At the r2SCAN level, the Mn-H pair (Mn on Cu's site and interstitial H) in CuAl2 [I4/mcm] (θ phase structure, 96-site supercell) shows a Mn-H distance (in the most stable configuration found) of 3.39 Å.